Calculated properties

crystal & space group & system & functional & remark & result \\
\hline
Sc5GeS4 & - & (110) film, about 12 Å thick ({210} on the underlying cubic axes), with Y for the outermost Sc & HSEsol+SOC & - & density of states within about 0.2 eV of the Fermi level 0.377 states/eV per atom \\
MgTa3Fe8 & No. 156 & neutral Mg on the Ta site (next to 12 Fe, 1 Mg and 3 Ta), 36-site supercell & PBEsol & doubtful: the cells may be in different spin or electronic states, so their differences needn't come from the stated change & density of states within about 0.4 eV of the Fermi level 1.073 states/eV per atom; spin polarisation near the Fermi level -4.24 %; net spin moment of the cell 27.24 μB; largest spin moment on one atom 1.466 μB \\
Hf2ZrPd9 & No. 123 & neutral H interstitial defect, 24 atoms per supercell, pure elements as reference & optB88-vdW & doubtful: it includes the strain energy of another functional's geometry & defect formation energy 0.83 eV \\
millerite (NiS) & - & (11-20) face, slab thickness = 18.8 Å & PBEsol & - & surface energy 0.80 J/m2 \\
Be12Mo & No. 139 & neutral Mo on the Be site (12-fold site), 52-site supercell & r2SCAN+SOC & - & density of states within about 0.4 eV of the Fermi level 0.204 states/eV per atom \\
Ti2MoGe2 (100) surface & No. 127 & slab thickness = 13.2 Å & r2SCAN & - & density of states within about 0.2 eV of the Fermi level 0.680 states/eV per atom \\
GaBAs2 & P3m1 & (11-20) surface, 7.3 Å film & PBEsol+D3(BJ) & - & ionization energy 4.89 eV \\
FePtNi2 & I4/mmm & - & SOGGA & - & density of states within about 0.4 eV of the Fermi level 1.015 states/eV per atom; spin polarisation near the Fermi level -50.02 %; largest spin moment on one atom 2.961 μB \\
Ni2AgSn4 & No. 12 & - & SG4 & - & density of states within about 0.4 eV of the Fermi level 0.378 states/eV per atom \\
In3Bi3Se8 & R-3m & Pb substituting for Bi, 1 in 6 & r2SCAN & - & lattice constant a 8.480 Å; lattice constant c 20.47 Å; mean distance from the doped site to its 6 nearest neighbours 3.035 Å; change in volume per atom -0.512 % \\
Ta3Nb3AsP5 & No. 1 & neutral Nb on the P site (site 2 of 5), 48-site supercell & HSE12 & - & calculated gap between filled and empty levels 0.000 eV \\
Cd3Zn2SeTe2S2 & Pm & - & PBEsol & - & hole mass (harmonic mean over directions) 0.195 m_e; energy of mixing from Cd3Zn2SeTe4 and Cd3Zn2SeS4 in the R3m structure 28.66 meV/atom \\